First-principles data

Within r2SCAN+rVV10 and r2SCAN, Ag2GeSe2S (Cmc21) is found to have a largest thickness-shear coupling k² of 2.7 %, a largest thin-film piezoelectric coefficient e_31,f of 0.25 C m⁻² and a largest energy harvesting figure of merit e_31,f²/ε of 0.58 GPa.
Within r2SCAN+rVV10 and r2SCAN, rhombohedral zinc indium sulfide is found to have a largest thickness-shear coupling k² of 5.1 %, a largest thin-film piezoelectric coefficient e_31,f of 0.22 C m⁻² and a largest energy harvesting figure of merit e_31,f²/ε of 0.46 GPa.
CaAl2SiO6 (C2) was studied in r²SCAN, where its largest thickness-shear coupling k² equals 0.3 %, its largest thin-film piezoelectric coefficient e_31,f equals 0.18 C m⁻² and its largest energy harvesting figure of merit e_31,f²/ε equals 0.43 GPa.
Within r2SCAN+U and HSE06, NiCoMnF6 (P42nm) is found to have a largest thickness-shear coupling k² of 0.0 %, a largest thin-film piezoelectric coefficient e_31,f of 0.02 C m⁻² and a largest energy harvesting figure of merit e_31,f²/ε of 0.01 GPa.
ZnGaON (Pmc21) was studied in r²SCAN, where its largest thickness-shear coupling k² equals 3.8 %, its largest thin-film piezoelectric coefficient e_31,f equals 0.86 C m⁻² and its largest energy harvesting figure of merit e_31,f²/ε equals 7.3 GPa.
InSbSe (Pm) was studied in r2SCAN+rVV10 and r2SCAN, where its largest thickness-shear coupling k² equals 1.4 %, its largest thin-film piezoelectric coefficient e_31,f equals 0.10 C m⁻² and its largest energy harvesting figure of merit e_31,f²/ε equals 0.1 GPa.
GaAlSe3 (Cc) was studied in r2SCAN+rVV10 and r2SCAN, where its largest thickness-shear coupling k² equals 0.5 %, its largest thin-film piezoelectric coefficient e_31,f equals 0.15 C m⁻² and its largest energy harvesting figure of merit e_31,f²/ε equals 0.28 GPa.
Within r2SCAN+rVV10 and r2SCAN, Sr5OS4 (I4) is found to have a largest thickness-shear coupling k² of 0.9 %, a largest thin-film piezoelectric coefficient e_31,f of 0.15 C m⁻² and a largest energy harvesting figure of merit e_31,f²/ε of 0.21 GPa.